DFT results

ordered W$_{0.5}$Mo$_{0.5}$Te$_2$ (P$\bar{6}$m2) | LDA | volume: 24 Å³/atom
ordered Mg$_{0.25}$Zn$_{0.75}$O (Amm2), under uniaxial strain of -2.4% in the [010] direction | rigid-ion Morse (force field) | volume: 12 Å³/atom
PbTlLi$_2$ (Fm$\bar{3}$m) | PBEsol | volume: 21 Å³/atom
CoFe$_3$B$_4$ (Pm), under uniaxial strain of +1% in the [001] direction | r2SCAN | volume: 8 Å³/atom